{"compound": "the reaction Ir(CH2CHCH2)(CO)3* → Ir(CH2CHCH2)(CO)2* + CO* on Ir(111) precovered with 7.4 O per nm²", "system": "1.61 nm² cell", "method": "r²SCAN+rVV10//rev-vdW-DF2", "remark": "the same calculation in rev-vdW-DF2 missed its lab check on clean surfaces' barriers; a ligand is bound by another atom than usual; an adsorbed state may be short-lived", "Ea from the adsorbed reactant [eV]": 0.07}
{"compound": "excess W atom in non-crystalline Si3N4", "system": "in charge state +1, EF = (E_VBM + E_CBM)/2, averaged over the most favourable site per cell", "method": "DFT-r2SCAN", "remark": "not checked against measurements; a learned potential made the glass; the guest binds to a flaw of the glass in some cells; the glass settled further in some cells", "solution energy relative to bulk W [eV]": 3.57, "insertion energy relative to an isolated W atom [eV]": -4.35}
{"compound": "diamond(111), with one H on each top C atom", "system": "ordered monolayer of the alkene C10H20 (C-H* + R-CH=CH2 → C-CH2CH2R*, R = octyl), 5.21 molecules per nm², 2 per cell", "method": "optB88-vdW on rev-vdW-DF2 geometries", "remark": "not checked against measurements", "monolayer formation energy per molecule from the uncoated substrate and the vapor (negative values favorable) [eV]": -1.22}
{"compound": "amorphous Ga-Zn mixed oxide with a molar Ga-to-Zn ratio of 1:1", "system": "O atom (of a hydroxyl; neighbours Ga at 1.83 Å (which has 4 O), Ga at 1.92 Å (5 O); H at 1.013 Å; 1.01 Å from the defect) at interstitial H (charge +1; as a hydroxyl; nearest metals Zn at 2.5 Å, Ga at 2.5 Å, Ga at 2.5 Å, Ga at 2.6 Å and Zn at 2.8 Å), 1 eV smearing, energy calibration from the experimental ZnO peak position", "method": "r²SCAN with a full core hole", "remark": "such values missed their lab check; a learned potential made the glass; includes a lasting rearrangement of the glass", "oxygen K-edge XAS onset (0.25 Mb cross-section threshold) [eV]": 533.93, "E_centroid (O K-edge XAS, 528–548 eV) [eV]": 540.07, "O K-edge XAS peak position (1st of 3 peaks) [eV]": 535.4, "E_peak (O K-edge XAS, 2nd of 3 peaks) [eV]": 539.2, "photon energy at the 3rd of 3 O K-edge absorption maxima [eV]": 541.4}
{"compound": "RuTi", "space_group": "Pm-3m", "system": "dissolved Fe, rich limits set by the pure elements or spontaneous vacancies, ignoring other compounds", "method": "PBEsol on r²SCAN geometries", "remark": "the same calculation in r2SCAN missed its lab check; this route is in doubt", "Q (V_Ru mechanism, equilibrium, Ru-rich, from the most stable site) [eV]": 7.10, "activation energy for Ti-vacancy-mediated diffusion at equilibrium under Ru-rich conditions, referenced to the most stable site [eV]": 4.98, "activation energy for Ru-vacancy-mediated diffusion at equilibrium under Ti-rich conditions, referenced to the most stable site [eV]": 5.35, "Q (V_Ti mechanism, equilibrium, Ti-rich, from the most stable site) [eV]": 9.27}
{"compound": "amorphous In-Ga-Zn oxide (In:Ga:Zn = 1:1:4)", "system": "Ga atom (bonded to 4 O; 3.86 Å from the defect) (the higher in coupling of 2 such) at an O vacancy with one H 3.0 Å away (charge -1; as H on metal; the missing O was bonded to 1 In and 2 Zn; the metals nearest to the vacant site are In at 1.5 Å, Zn at 1.7 Å, Zn at 2.6 Å, Ga at 3.1 Å and Zn at 3.1 Å)", "method": "HSE06 on r²SCAN geometries", "remark": "such values missed their lab check; a learned potential made the glass; metals trap two of the electrons, and in HSE06 such forms are almost never as stable as charge +1", "C_Q(⁷¹Ga) [MHz]": -15.6}
{"compound": "silicon–silicon bond cleavage of SiH3–SiH3 by water in aqueous solution, modelling silicon", "system": "no explicit water beyond the model, etchant concentration 1 mol·L⁻¹, direct mechanism, no adduct formed", "method": "DLPNO-CCSD(T)/CBS//B3LYP-D4 plus ωB97M-V/SMD solvation", "remark": "this method missed its lab check; a structure keeps a stray imaginary mode", "Gibbs free energy of association of the separated reactants into the reactant complex at 25 °C [kJ mol⁻¹]": 11.0}
{"compound": "fluorinated m-HfO2(-111) with 18.3 F/nm²", "system": "ligand transfer F* + SnCl2 → Cl* + SnFCl, which hands Cl to a top Hf atom (originally bonded to 5 F and 3 O), 1.31 nm² slab cell", "method": "RPBE//r²SCAN+rVV10", "remark": "r2SCAN+rVV10 missed its lab check on barriers; a lower path may exist; the barrier may be largely the molecule's release from another site; the product has a lower form; the products lie above the transition state; the saddle covers only part of the step; the starting site has a lower form; the surface is metastable, as it has a lower form", "highest overall barrier between any state and a later state, with the desorption step counted [eV]": 2.40}
{"compound": "reduced-density amorphous InGaZnO4 (ρ = 5.24 g cm⁻³)", "system": "metal atom (of those within 4 Å) whose 1s level changes most at an O vacancy (charge +2)", "method": "DFT-r2SCAN", "remark": "such values missed their lab check; a learned potential made the glass; some sites include a lasting rearrangement of the glass", "gallium-71 quadrupolar coupling magnitude C_Q averaged across 8 sites where the atom is gallium [MHz]": 32.2, "lowest gallium-71 quadrupolar coupling magnitude C_Q across 8 sites where the atom is gallium [MHz]": 6.5, "max abs(C_Q) of ⁷¹Ga for 8 sites with Ga as that atom [MHz]": 61.9, "SD (1σ) of absolute ⁷¹Ga C_Q values (8 Ga sites) [MHz]": 19.8}
{"compound": "c-indium(III) oxide", "system": "vanadium substitutional on indium, charge 0, spin 1, on the In site with 6 O at a mean 2.19 Å, about C2 symmetry, nucleus: In with 6 O at 2.14 to 2.23 Å, 3.33 Å from the atom with the most spin, mean of 2 alike", "method": "DFT-HSE06", "remark": "rough, as it's sensitive to the k-mesh; the isotropic part lacks core polarization", "smallest-magnitude principal value of the ¹¹⁵In hyperfine tensor [MHz]": 58.4, "A(¹¹⁵In) principal value (second largest in magnitude) [MHz]": 58.5, "largest-magnitude principal value of the ¹¹⁵In hyperfine tensor [MHz]": 62.1}
{"compound": "3C-silicon carbide", "system": "magnesium substitutional on silicon, 3C polytype, charge +1, spin 3/2, about Td symmetry, nucleus: Mg with 4 C at 2.13 Å, part of the defect, 2.13 Å from the atom with the most spin", "method": "r²SCAN on HSE06 geometries", "magnesium-25 quadrupole coupling constant eQV_zz/h [MHz]": 0.00, "Voronoi atomic spin population ρ [electrons]": 0.147}
{"compound": "NH2/NH-terminated β-Si3N4(0001) (6.0 NH2/nm², 6.0 NH/nm²)", "system": "etch step (*N)2SiF2 + HCl(g) + H2O(g) → (*N)SiClF2 + *NH + H2O(g) (HCl breaking the Si-N back bond, with H2O as the proton's relay; once the site has reacted with 1 HF; the site also has a dative bond to *NH2), A_cell = 1.50 nm²", "method": "rev-vdW-DF2//r²SCAN+rVV10", "remark": "not checked against measurements", "E(separated products) − E(separated reactants) [eV]": -0.03}
{"compound": "reaction Mo((CH3)3CN)2(N(CH3)2)2* → Mo((CH3)3CN)2(N(CH3)2)* + N(CH3)2* on Si-terminated Mo5Si3(110)", "method": "r²SCAN+rVV10//rev-vdW-DF2", "remark": "this method puts whole depositions too far uphill", "energy change of the surface reaction, each species adsorbed on its own [eV]": -1.34}
{"compound": "tantalum trialuminide", "space_group": "I4/mmm", "system": "vacancy–oxygen defect pair (V(Al)–O(i)), D022-type structure, Al vacancy at 4d", "method": "RPBE + defect scattering theory", "remark": "not checked against measurements; only the initial slope, as a whole at.% may add far less; spin-orbit coupling would change it", "isotropic average of the dilute-limit defect resistivity per at.% [μΩ cm per at.%]": 64.8}
{"compound": "unmodified TiN (100) surface", "system": "ordered monolayer of the carboxylic acid C12H22O2 (R-COOH → RCOO* + ½ H2, R = undec-10-enyl), grafting density 3.2 molecules/nm², 2 per simulation cell", "method": "rev-vdW-DF2", "remark": "not checked against measurements", "monolayer formation energy per molecule from the uncoated substrate and the vapor (negative values favorable) [eV]": -2.97, "area-normalised energy of reaction between the uncoated substrate and the vapour (negative when exothermic) [eV/nm²]": -9.5, "φ (uncoated substrate) [eV]": 3.18}
{"compound": "bare Mo(110)", "system": "band of the antisymmetric W-F stretch of F bonded to Mo and W (the higher in wavenumber of 2 such; one mode per cell) at the reacting site before the step WF4* → WF3* + F* (earlier: WF6 dissociates at its bond to F, then the fragment gives F to the face), 1.1 nm² cell", "method": "rev-vdW-DF2", "remark": "such values missed their lab check in r2SCAN+rVV10", "harmonic vibrational frequency [1/cm]": 506}
{"compound": "bixbyite yttria", "system": "hafnium–germanium defect pair (Hf(Y)–Ge(Y)), charge -1, spin 1/2, on the Y site with 6 O at a mean 2.28 Å and the Y site with 6 O at a mean 2.28 Å, about C1 symmetry, nucleus: O with 3 Y at 2.14 to 2.21 Å, 3.39 Å from the atom with the most spin", "method": "DFT-HSE06", "remark": "the sign means little, as η is near 1", "¹⁷O nuclear quadrupole coupling e²Qq/h [MHz]": 1.24, "nuclear quadrupole coupling asymmetry η": 0.93}
{"compound": "monoclinic zirconium dioxide", "space_group": "P2_1/c", "system": "strontium–carbon defect pair (Sr(Zr)–C(O)), charge +1, spin 1/2, on the O site with 3 Zr at a mean 2.09 Å, about C1 symmetry, nucleus: Zr with 6 O at 2.00 to 2.30 Å and 1 C at 2.43 Å, 2.43 Å from the atom with the most spin", "method": "PBEsol on HSE06 geometries", "remark": "this charge is never the stable one; the isotropic part is numerically unsure by about 3 MHz; the isotropic part lacks core polarization", "a_iso(⁹¹Zr) [MHz]": -25.5}
{"compound": "SiH3Cl(ads) → SiH3(ads) + Cl(ads) over Cl-precovered (8.5 per nm²) Co/Si-terminated CoSi(100)", "system": "slab cell with a surface area of 1.17 nm²", "method": "harmonic transition-state theory on optB88-vdW//rev-vdW-DF2", "remark": "the same calculation in rev-vdW-DF2 missed its lab check on clean surfaces' barriers; the surface itself rearranges; the layer rearranges into a higher form than its reference, and a lower one may exist; the saddle has no imaginary mode on a rigid slab", "log10 kb (s⁻¹ per site, unit coverages) at 300 °C": -5.1}
{"compound": "a-InGaZnO (In:Ga:Zn = 1:3:6)", "system": "O atom (bonded to 1 In, 1 Ga and 2 Zn; 3.97 Å from the defect) at interstitial H (charge -1; as H on metal; nearest metals Zn at 1.6 Å, Zn at 1.8 Å, Zn at 2.6 Å, Ga at 2.9 Å and Ga at 3.4 Å)", "method": "DFT-r2SCAN", "remark": "such values missed their lab check; a learned potential made the glass; usually not the lowest form at this charge; includes a lasting rearrangement of the glass", "C_Q (e²qQ/h) of ¹⁷O [MHz]": 4.34, "asymmetry parameter of the nuclear quadrupole interaction": 0.84}
{"compound": "gaseous Mo(CO)2(PMe3)", "system": "name: dicarbonyl(trimethylphosphine)molybdenum", "method": "binary-encounter-Bethe (BEB) theory on G0W0 levels//ωB97X-D3(BJ)", "remark": "not checked against measurements", "maximum total EI cross section [Å²]": 28.4, "peak position of the electron-impact ionization cross section [eV]": 70}
{"compound": "a shorted capacitor of tetragonal (P4mm) BaTiO3 (001) on SrO-ended SrRuO3(001) and under TiN(001)", "system": "17 cation planes thick, ending in TiO2, cubic perovskite SrRuO3 and rock-salt TiN strained to fit the film, abrupt single-domain model, polarized away from the top interface, at the interface that the polarization points toward", "method": "r²SCAN+rVV10", "remark": "not checked against measurements; the top electrode is strained by up to 6.1%", "areal density of Ti(film)–Sr(electrode) contacts [per nm²]": 25.4, "min. contact length (film Ti to electrode Sr) [Å]": 3.41, "⟨d⟩ of Ti(film)–Sr(electrode) contacts [Å]": 3.41, "areal density of Ba(film)–Sr(electrode) contacts [per nm²]": 6.4, "min. contact length (film Ba to electrode Sr) [Å]": 3.99, "⟨d⟩ of Ba(film)–Sr(electrode) contacts [Å]": 3.99}
{"compound": "amorphous In-Ga mixed oxide with a molar In-to-Ga ratio of 1:5", "system": "O atom (bonded to 3 Ga; to 2 Ga without the defect; 3.96 Å from the defect) at interstitial H (charge +1; as a hydroxyl; nearest metals Ga at 2.4 Å, Ga at 2.5 Å, Ga at 2.9 Å, In at 3.0 Å and Ga at 3.1 Å)", "method": "HSE06 on r²SCAN geometries", "remark": "such values missed their lab check; a learned potential made the glass; includes a lasting rearrangement of the glass", "C_Q (e²qQ/h) of ¹⁷O [MHz]": 5.59}
{"compound": "the transition state of the gas-phase protolysis SiF(OH)3 + H2O → Si(OH)4 + HF", "system": "singlet path", "method": "ωB97X-D3(BJ)", "absolute frequency of the imaginary mode [1/cm]": 465, "Hirshfeld partial charge summed over the first reactant's atoms [e]": -0.22}
{"compound": "tantalum mononitride", "space_group": "P-62m", "system": "Zn impurity, chemical potentials bounded by the elemental phases or spontaneous vacancy formation, competing compounds not considered", "method": "RPBE on r²SCAN geometries", "remark": "not checked against measurements; may not be converged with the cell's size; this route is in doubt", "Ta-rich equilibrium activation enthalpy of interstitial diffusion, with its most stable site as the zero of energy [eV]": 7.25, "N-rich equilibrium activation enthalpy of interstitial diffusion, with its most stable site as the zero of energy [eV]": 9.22}
{"compound": "stibnite antimony sulfide", "system": "tin substitutional on antimony, Wyckoff 4c, CN = 5 (S), d_avg = 2.70 Å, μi = μi(elemental phase)", "method": "r²SCAN+rVV10 with HSE06 band edges", "remark": "not checked against measurements", "midgap formation energy [eV]": -0.18, "thermodynamically stable charge state at EF = E_VBM + Eg/2 [e]": -1}
{"compound": "amorphous In-Zn mixed oxide with a molar In-to-Zn ratio of 1:3", "system": "Zn atom (bonded to 4 O; 2.08 Å from the defect) at an O vacancy (charge +2; the missing O was bonded to 1 In and 3 Zn; nearest metals Zn at 2.1 Å, Zn at 2.1 Å, In at 2.5 Å, Zn at 2.8 Å and In at 3.3 Å)", "method": "DFT-r2SCAN", "remark": "not checked against measurements; a learned potential made the glass; without the cell's charged background, about 0.2 eV higher per unit of positive charge; with the core hole its sign may differ", "Zn 1s XPS binding energy shift (initial-state approximation) referenced to the mean of all Zn sites in the defect-free film [eV]": 0.60, "initial-state contribution to the Zn 1s binding energy shift, referenced to the same atom with no defect present [eV]": 0.25}
{"compound": "nonpolar o-phase (Pbcn) Hf0.5Zr0.5O2 (100) film with 6 layers of metal ions and vacuum on both sides", "system": "hkl relative to a 4.9 Å × 5.7 Å × 5.2 Å cell, alternating Hf and Zr cation planes, each surface covered with 1 HF per 30 Å² cell", "method": "r²SCAN+rVV10", "remark": "not checked against measurements", "mean QTAIM charge of the cations in cation plane 1 from the surface (top and bottom averaged) [e]": 2.65, "mean QTAIM charge of the cations in cation plane 2 from the surface (top and bottom averaged) [e]": 2.67, "mean QTAIM charge of the cations in cation plane 3 from the surface (top and bottom averaged) [e]": 2.68}
{"compound": "amorphous Ga-Zn oxide (Ga:Zn = 1:5)", "system": "O atom (of a hydroxyl; neighbours Ga at 1.90 Å (which has 4 O), Zn at 2.08 Å (4 O), Zn at 2.26 Å (5 O); H at 1.012 Å; 1.01 Å from the defect) at interstitial H (charge +1; as a hydroxyl; nearest metals Ga at 2.4 Å, Zn at 2.4 Å, Zn at 2.5 Å, Ga at 2.6 Å and Zn at 2.7 Å), 1 eV broadening, energy scale calibrated to ZnO's measured peak", "method": "r²SCAN with a full core hole", "remark": "such values missed their lab check; a learned potential made the glass", "oxygen K-edge XAS onset (0.25 Mb cross-section threshold) [eV]": 533.99, "E_centroid (O K-edge XAS, 528–548 eV) [eV]": 539.59, "O K-edge XAS peak position (1st of 2 peaks) [eV]": 537.8, "E_peak (O K-edge XAS, 2nd of 2 peaks) [eV]": 539.8}
{"compound": "bare Pt(111)", "system": "surface Pt atom (bonded to 9 Pt, and to C of the adsorbate; 0.1 Å above the adsorbate-free surface's top heavy atom; one of 5 alike) beside the adsorbed product of the step W(CO)6 → W(CO)5* + CO*, coverage 0.94 per nm²", "method": "r²SCAN+rVV10", "remark": "the program warned about the relaxation's electronic state; the product may have lower forms", "shortest Pt–Pt bond length [Å]": 2.74, "Pt-Pt bond length (max) [Å]": 2.87, "d(Pt–C_ads) [Å]": 2.10}
{"compound": "amorphous In-Ga oxide (In:Ga = 2:1)", "system": "O atom (neighbours Ga at 1.84 Å (which has 3 O), In at 2.09 Å (5 O), In at 2.13 Å (6 O); 3.39 Å from the defect) at an O vacancy holding one H (charge -1; as H on metal; the missing O was bonded to 2 In and 2 Ga; nearest metals In at 1.9 Å, Ga at 1.9 Å, Ga at 2.1 Å, In at 2.6 Å and Ga at 3.5 Å)", "method": "r²SCAN ΔSCF", "remark": "not checked against measurements; a learned potential made the glass; metals trap two of the electrons, and in HSE06 such forms are almost never as stable as charge +1; without the cell's charged background, about 0.2 eV higher per unit of positive charge", "oxygen 1s core-level binding energy minus its mean value in the film without defects [eV]": -0.03}
{"compound": "gaseous TeCl2", "system": "name: tellurium dichloride", "method": "G0W0@ωB97X-D3(BJ)//ωB97X-D3(BJ)", "remark": "not checked against measurements", "binding energy of occupied level 8, counted from the highest, with levels of like energy grouped [eV]": 25.2, "binding energy of occupied level 9, counted from the highest, with levels of like energy grouped [eV]": 26.1}